Simulation summary

Formula; Space group; Method; Remark; Result
FrLuSe2; R-3m, rhombohedral; PBEsol; -; "hole effective mass mh* harmonically averaged over directions 0.370 m0; arithmetic mean of the Voigt and Reuss shear moduli 24.62 GPa; polycrystalline Young's modulus (Hill) 61.30 GPa; C11 71.46 GPa; C12 19.29 GPa"
O8PbSrV2; P-3, trigonal; r²SCAN; doubtful: two programs disagree under PBEsol; hole effective mass mh* harmonically averaged over directions 3.011 m0
Ag2MnSiS3Se; Cm; HLE16; -; "hole effective mass mh* harmonically averaged over directions 1.411 m0; maximum spin magnetic moment on a single atom 4.568 μB"
F6SnTi; Fm-3m, cubic; TASK; -; hole effective mass mh* harmonically averaged over directions 0.628 m0
ordered Sn0.5Ge0.5S0.5Se0.5; Pmmn, orthorhombic; BEEF-vdW; doubtful: it relaxed to a cell whose proportions differ from the given one's by over 8%; hole effective mass mh* harmonically averaged over directions 0.203 m0
Rb2SnMg2Te4; C2/m; MS1; -; hole effective mass mh* harmonically averaged over directions 0.668 m0
ScAuS2; R3m; PBEsol+U; -; hole effective mass mh* harmonically averaged over directions 0.378 m0
GaO3Si; P-31m, trigonal; PBEsol; -; "hole effective mass mh* harmonically averaged over directions 1.079 m0; arithmetic mean of the Voigt and Reuss shear moduli 73.15 GPa; polycrystalline Young's modulus (Hill) 188.2 GPa; C11 306.8 GPa; C12 104.5 GPa"
Mg2Zn2SnSiO8; C2/m; HSE06; doubtful; hole effective mass mh* harmonically averaged over directions 1.480 m0
BrF2K3; Immm, orthorhombic; HSE06; doubtful; hole effective mass mh* harmonically averaged over directions 1.588 m0
Br2Cl4Cs2Ti; C2/m, monoclinic; vdW-DF2; doubtful; hole effective mass mh* harmonically averaged over directions 2.759 m0
ordered Cd0.25Hg0.25Zn0.5Te0.75Se0.25; Cm, monoclinic; PBEsol; doubtful: the gap is so narrow that the bands may be inverted; hole effective mass mh* harmonically averaged over directions 0.077 m0
AgCl3Pb; Pm, monoclinic; r²SCAN; doubtful; hole effective mass mh* harmonically averaged over directions 1.335 m0
LuNbO4; F-43m, cubic; PBEsol; doubtful; hole effective mass mh* harmonically averaged over directions 1.901 m0
Cl6IrLiRb2; I4/m, tetragonal; PBEsol; doubtful; hole effective mass mh* harmonically averaged over directions 2.014 m0
Li2Ga2STe3; C2; r²SCAN; -; hole effective mass mh* harmonically averaged over directions 0.436 m0
C2CuK; P4/mmm, tetragonal; r²SCAN; -; hole effective mass mh* harmonically averaged over directions 1.013 m0
MgPb2S2Se; I4/mmm, tetragonal; PBEsol; -; "hole effective mass mh* harmonically averaged over directions 0.358 m0; arithmetic mean of the Voigt and Reuss shear moduli 21.34 GPa; polycrystalline Young's modulus (Hill) 56.83 GPa; C11 97.71 GPa; C12 51.91 GPa"
BO4V; I41/amd, tetragonal; PBEsol+U; -; hole effective mass mh* harmonically averaged over directions 1.771 m0
ordered LiCd0.5Zn0.5As; R3m, rhombohedral; r²SCAN; -; hole effective mass mh* harmonically averaged over directions 0.138 m0
CaF6S; C2, monoclinic; PBEsol; doubtful; hole effective mass mh* harmonically averaged over directions 9.025 m0
Al2S2Se; I41md, tetragonal; r²SCAN+D4; -; hole effective mass mh* harmonically averaged over directions 1.900 m0
ordered Mg0.75Hg0.25S; Cmmm, orthorhombic; EV93; doubtful; hole effective mass mh* harmonically averaged over directions 0.525 m0
Be2Mg3Se5; R3m, rhombohedral; rev-vdW-DF2; -; hole effective mass mh* harmonically averaged over directions 0.551 m0